Formula  Space group  System  Theory  Remark  Result
Mg-Hf co-doped wurtzite AlN with 16.7% Mg and 16.7% Hf on the cation sites  -  (0001) film at -1% biaxial strain, one quasi-random Al32Mg8Hf8N48 cell  r2SCAN meta-GGA  not checked against measurements  piezoelectrically stiffened longitudinal sound velocity along the c axis 7.87 km s⁻¹
short-circuited Ti(0001)/Hf$_{0.5}$Zr$_{0.5}$O$_{2}$(111)/Ti(0001) capacitor with a polar Pca2_1 film  -  6 cation planes thick, ordered alloy, hcp Ti strained to fit the film, abrupt single-domain model, polarization counted from cubic fluorite  PBEsol on r2SCAN+rVV10 geometries  the same calculation in HSE06 missed its lab check; the electrode is strained by up to 7.9%; an electrode reconstructed  conduction-band offset from the electrode Fermi level (P away from the interface) 0.85 eV; electron injection barrier at the electrode to which the polarization points 0.95 eV; Φ$_{p}$ (P pointing away from the interface) 3.15 eV; depth of the valence-band maximum below the electrode Fermi level (P toward the interface) 3.05 eV
cubic gallium(III) phosphide  -  Co-on-Ga substitution  DD-RSH-CAM  this method missed its lab check  q$_{max}$ (stable charge states) 0.00 e; minimum stable charge state -1 e
otherwise H-covered Si(001)-2×1 with rebonded SB steps  -  reaction H2O(g) → OH* + H* (dissociative adsorption) at the two atoms of the upper terrace's last dimer (bare Si and bare Si), 4.73 nm² cell  transition-state theory on HSE06-D3(BJ)//r2SCAN+rVV10  r2SCAN+rVV10 missed its lab check on barriers  log10(rate/s⁻¹) per free site from the gas at 1 Torr, 600 °C 4.7; log10(rate/s⁻¹) per free site from the gas at 1 Torr, 800 °C 4.3; log10(rate/s⁻¹) per free site from the gas at 1 Torr, 1000 °C 4.0; log10(k/s⁻¹) from the adsorbed state at 400 °C 11.8; log10(k/s⁻¹) from the adsorbed state at 600 °C 12.0; log10(k/s⁻¹) from the adsorbed state at 800 °C 12.1
cubic elemental silver  Fm$\bar{3}$m, cubic  substitutional In-Pt pair (both on Ag sites), 108-site supercell  r2SCAN meta-GGA  this method missed its lab check on indium's pairs in Cu and Ag  binding energy E$_{b}$ in the most energetically favorable arrangement identified (positive values indicate attraction) 0.124 eV
low-density a-InGaZnO$_{4}$ (ρ = 4.75 g/cm³)  -  O atom (bonded to 4 Zn; 2.70 Å from the defect) at an O vacancy holding one H (charge +1; as H on metal; the missing O was bonded to 2 In and 1 Zn; nearest metals In at 2.1 Å, Zn at 2.5 Å, In at 2.6 Å, Zn at 2.9 Å and Zn at 3.7 Å)  r2SCAN meta-GGA  not checked against measurements; a learned potential made the glass; without the cell's charged background, about 0.2 eV higher per unit of positive charge; with the core hole its sign may differ  initial-state O 1s core-level shift (CLS) from the mean O binding energy in the defect-free film 0.53 eV; initial-state ΔBE(O 1s) vs. the same atom without the defect 0.63 eV
shorted MIM capacitor with a wurtzite AlN(0001) layer and SrMoO$_{3}$(001) electrodes (MoO$_{2}$ termination)  -  8 cation planes thick, cubic perovskite SrMoO3 strained to fit the film, single domain  RPBE on r2SCAN+rVV10 geometries  the same calculation in HSE06 missed its lab check; an electrode reconstructed; an interface reacted; sensitive to spin  conduction-band offset from the electrode Fermi level (P away from the interface) 3.15 eV; electron injection barrier at the electrode to which the polarization points 1.93 eV; Φ$_{p}$ (P pointing away from the interface) 1.15 eV; depth of the valence-band maximum below the electrode Fermi level (P toward the interface) 2.38 eV
cubic aluminum  Fm$\bar{3}$m, cubic  (111) cleavage with La replacing Al atoms at the fracture plane, 3.63 La per nm² or 1 per 4 primitive cells of the plane, neutral cell, cut between atomic planes 2.30 Å apart  RPBE on rescaled r2SCAN geometries  not checked against measurements; the guests by themselves already part the crystal  relaxed cleavage energy (sum over both faces) 0.841 J m⁻²
initially clean NiSi(010) (Pnma setting, b the shortest axis) after adsorption of 28.3 H/nm²  -  1.13 nm² cell  r2SCAN+rVV10  a rebuilt layer, which a real surface needn't reach; the starting surface has a lower form  mean Bader charge on the unmodified surface, lifted Si bonded to 4 added H 0.29 e; mean Bader charge after the modification, lifted surface Si bonded to 4 H of the added atoms 2.41 e; average length of the intact Si–Ni back bonds before surface modification (lifted surface Si bonded to 4 added H) 2.307 angstrom; ⟨d(Si–Ni)⟩ after modification (unbroken back bonds, lifted surface Si bound to 4 added H) 2.346 angstrom
Rh(CH2CHCHCH2)Cp adsorbed on Rh(211)  -  -  detailed balance with unit sticking on rev-vdW-DF2  this method missed its lab check on binding energies  lg(k$_{des}$/s⁻¹) at T = 200 °C -23.7; lg(k$_{des}$/s⁻¹) at T = 300 °C -16.5; lg(k$_{des}$/s⁻¹) at T = 400 °C -11.4
cubic molybdenum  Im$\bar{3}$m, cubic  carbon interstitial at a 71° mixed dislocation with Burgers vector b = 1/2⟨111⟩, Burgers vector 1/2⟨111⟩, line along ⟨111⟩, glide plane (110), one defect per 8.1 Å of line  DFT (PBEsol)  the same calculation in r2SCAN missed its lab check in other metals  defect–dislocation interaction energy, with attraction counted as positive 1.62 eV
the gas-phase reaction TeMe(NiPr2) → TeMe + NiPr2  -  -  PBE0-D3(BJ)  -  initial-state Te-N bond length for the ligand that is lost 2.018 angstrom; total Wiberg-Mayer bond index to the leaving ligand 0.90; relaxed bond force constant k$_{relaxed}$ for the bond that dissociates 247 N/m; net Bader charge on the leaving group in the reactant -0.44 e; vertical bond dissociation energy, electronic energy only 217 kJ/mol
CH3OH adsorbed on Ru(0001) precovered with 1.3 PhEt per nm²  -  1.59 nm² cell, PhEt: ethylbenzene  r2SCAN+rVV10//rev-vdW-DF2  the same calculation in rev-vdW-DF2 missed its lab check on clean surfaces  adsorption energy ΔE$_{ads}$ (exothermic negative) -0.77 eV
gaseous CHBrI  -  name: bromoiodomethyl radical  ωB97X-D3(BJ)  -  distance between the carbon and hydrogen atoms 1.080 angstrom; distance between the carbon and bromine atoms 1.843 angstrom; distance between the carbon and iodine atoms 2.030 angstrom; θ_Br-C-H 117 deg; θ_Br-C-I 121 deg; θ_H-C-I 119 deg
Ru(EtCp)2 adsorbed on bare Cu2O(111)  -  coverage 0.81 per nm², intact  r2SCAN+rVV10  not checked against measurements; the surface is metastable, as it has a lower form  adsorbate binding energy E$_{b}$ (more negative = stronger binding) -1.66 eV
an isolated pair of neutral Ge and Re atoms  -  lowest electronic state found  scalar-relativistic r2SCAN  -  energy of the highest occupied orbital at an internuclear distance of 0.35 Å -2.08 eV; energy of the highest occupied orbital at an internuclear distance of 0.4 Å -1.86 eV; energy of the highest occupied orbital at an internuclear distance of 0.45 Å -1.99 eV; energy of the highest occupied orbital at an internuclear distance of 0.5 Å -2.81 eV; energy of the highest occupied orbital at an internuclear distance of 0.6 Å -4.81 eV; energy of the highest occupied orbital at an internuclear distance of 0.7 Å -4.64 eV
corundum-type gallium(III) oxide  -  Mo in an interstitial position  DD-RSH-CAM  the guest may have taken a host atom's site; this charge state isn't settled  minimum Mo–O interatomic distance in charge state +6 1.74 angstrom; minimum Mo–O interatomic distance in charge state +5 1.78 angstrom; minimum Mo–O interatomic distance in charge state +4 1.89 angstrom; minimum Mo–O interatomic distance in charge state +3 2.05 angstrom
gaseous MoO2Cl(NMe2)  -  name: chloro(dimethylamido)dioxomolybdenum  binary-encounter-Bethe (BEB) theory on Hartree-Fock orbitals with an ωB97M-V threshold  not checked against measurements; Hartree-Fock's electronic state may differ from DFT's  Maxwellian-averaged ionization rate coefficient at an electron temperature of 2 eV 2.1e-16 m³/s; Maxwellian-averaged ionization rate coefficient at an electron temperature of 3 eV 2e-15 m³/s; Maxwellian-averaged ionization rate coefficient at an electron temperature of 5 eV 1.5e-14 m³/s; Maxwellian-averaged ionization rate coefficient at an electron temperature of 10 eV 9.2e-14 m³/s
gaseous OsO  -  name: osmium monoxide  r2SCAN-D4//ωB97X-D3(BJ)  a ground state's spin is unsure; lacks the spin-orbit correction  relative electronic energy of the triplet (singlet = 0) 0.08 eV; quintet-state electronic energy relative to the singlet state -0.05 eV
bare TiN(100)  -  H2O adsorbed on a full inhibitor layer of 3-hexyne (bound by hexyne → C6H9* + ½ H2; 2.8 per nm²), 1.78 nm² cell  transition-state theory on r2SCAN+rVV10  this method missed its lab check on layers' densities and losses  Arrhenius activation energy E$_{a}$,des for desorption of the intact molecule, T = 250 °C 1.08 eV; log10 of the pre-exponential factor for molecular desorption in s⁻¹ at 250 °C 16.6; 150 °C rate constant for desorption as the intact molecule, as log10(k/s⁻¹) 3.8; 250 °C rate constant for desorption as the intact molecule, as log10(k/s⁻¹) 6.2; 350 °C rate constant for desorption as the intact molecule, as log10(k/s⁻¹) 7.9; 450 °C rate constant for desorption as the intact molecule, as log10(k/s⁻¹) 9.1
aqueous cleavage of the Al-O bond of Al(OH)2(H2O)-OSi(OH)3 (a cluster model of a silicate of Al) by acid hydrolysis with H3O⁺  -  3 further explicit waters, etchant at 1 mol/L, hydrolysis  ωB97M-V/C-PCM//B3LYP-D4  this method missed its lab check; includes the metal's uptake of water; the metal may hold too few waters; forms with a further bridge, which can be much lower, were left out  Gibbs free energy of association of the separated reactants into the reactant complex at 25 °C -20.2 kJ/mol; free energy barrier to Al–O bond breaking measured from the isolated reactants at 25 °C 17.3 kJ/mol; product-complex free energy at 25 °C, referenced to the free reactants 8.7 kJ/mol
2H-molybdenum disulphide  P6$_{3}$/mmc, hexagonal  N in an interstitial position, with the pure elements as reservoirs  rev-vdW-DF2 with HSE06 band edges  a lower state may be missing; not checked against measurements  formation energy with the Fermi level at midgap 2.29 eV; thermodynamically stable charge state at E$_{F}$ = E$_{VBM}$ + E$_{g}$/2 -1 e
monoclinic Mo$_{3}$Al$_{8}$  C2/m, monoclinic  nitrogen displaced off-center from the molybdenum lattice site, the 2a Mo site, cell with β = 101°  RPBE  not checked against measurements; a host atom left its site as it relaxed  ΔE$_{f}$ relative to the most stable N site (Al-rich limit set by E$_{f}$ = 0 for a native defect) 0.00 eV; ΔE$_{f}$ relative to the most stable N site (Mo-rich limit set by E$_{f}$ = 0 for a native defect) 2.30 eV; formation energy above that of the most favorable N site, for chemical potentials at the middle of their allowed range 1.11 eV
gaseous AsH(NH2)  -  name: amidohydridoarsenic  binary-encounter-Bethe (BEB) theory on Hartree-Fock orbitals with an ωB97M-V threshold  not checked against measurements  total electron ionization (EI) cross-section maximum 7.08 Å²; position of the maximum in the electron ionisation cross-section 64 eV
hydrogenated amorphous silicon carbon nitride (SiCN:H) with 39 at.% H (model composition Si$_{36}$N$_{22}$C$_{28}$H$_{54}$)  -  reaction Si-C + HCl → Si-Cl + H-C of one molecule with one Si-C bond, at one 1.87 Å bond picked as typical, with the attacked Si bonded to 1 N and 3 C, and the leaving C to 2 H and 2 Si at angles of 105°, 113° and 117° to the bond  PBE0-D3(BJ) on r2SCAN+rVV10 geometries  the glass is a bond-switching model; the highest of 2 saddles  theoretical Γ-point band gap of the cell at the transition state 4.39 eV
gas-phase dissociative ionization e⁻ + GeMe2F → GeMeF + CH3⁺ + 2 e⁻  -  -  CCSD(T)//ωB97X-D3(BJ)  not checked against measurements  thermochemical threshold at 0 K 11.43 eV
Al2O3 on cation-terminated In0.5Ga0.5As(001)  -  Al atom (bonded to 3 O at 1.79 to 1.86 Å and 1 Al at 2.69 Å; 1.6 Å from the defect's centre; 5.4 Å into the amorphous Al2O3 from the interface) at an O vacancy (charge 0; 5.8 Å into the amorphous Al2O3 from the interface) in a stack  PBEsol ΔSCF on HSE06 geometries  atoms' shifts narrowly missed their lab check; one small model of the interface; the alloy is an ordered stand-in; the frozen core made Al's shifts 12% off in test molecules  Al 2p core-level shift relative to the same atom in the defect-free structure -0.77 eV; initial-state part of the defect-induced Al 2p BE shift (same atom, with vs. without the defect) -0.20 eV; final-state (screening) contribution to the Al 2p binding energy shift relative to the same atom in the defect-free structure -0.57 eV
MoP  P-6m2  Co migration by the vacancy mechanism, on Mo's site, paired with a vacancy of Mo  RPBE on r2SCAN geometries  the same calculation in r2SCAN missed its lab check  extrinsic diffusion activation energy (fixed vacancy concentration) 3.51 eV
second transition state in the aqueous cleavage of the B-O bond of B(OH)2-OPO(OH)2 (a cluster model of borophosphosilicate glass) by HF2⁻  -  3 further explicit waters, etchant at 1 mol/L, associative path; at this point: B-O breaks  ωB97M-V/SMD//B3LYP-D4  -  B-O Wiberg bond order (bond to the leaving group) 0.24; central B atomic charge (IAO) 0.99 e; IAO-derived partial atomic charge on the O being displaced -0.98 e
clean c-TaN(100) with a distorted structure  -  reacted SiHCl3 (split into Cl2HSi (on Ta) and Cl (on Ta)), coverage 0.65 per nm²  r2SCAN on r2SCAN+rVV10 geometries  the thin slab distorts; the surface is metastable, as it has a lower form; other products may be lower  work function (WF) of the surface with the adsorbed species 3.76 eV
amorphous oxide with a metal composition of In:Ga:Zn = 2:2:1  -  In atom (bonded to 6 O; to 4 O without the defect; 2.77 Å from the defect) at interstitial H (charge -1; as a hydroxyl; nearest metals Zn at 2.4 Å, Zn at 2.5 Å, In at 2.8 Å, In at 2.9 Å and In at 2.9 Å)  r2SCAN meta-GGA  such values missed their lab check, which had only other elements; a learned potential made the glass; metals trap two of the electrons, and in HSE06 such forms are almost never as stable as charge +1; includes a lasting rearrangement of the glass  ¹¹⁵In quadrupolar coupling constant C_Q -340 MHz; η$_{Q}$ 0.70
alpha-quartz silicon dioxide  P3$_{2}$21, trigonal  Re-on-Si substitution, net spin 1 μB at charge 0 and 2 μB at charge -1, in a metastable form at charge -1  DD-r2SCAN  -  configuration-coordinate difference ΔQ between the q = 0 and q = -1 equilibrium geometries 3.18 amu^½ Å; largest single-atom relaxation between charge states 0 and -1 0.35 angstrom